- ordered W0.25Mo0.75Te2 in Pmm2, +1% uniaxial strain along [100]: rev-vdW-DF2 (remark: doubtful) conduction-band effective mass 0.51 m_0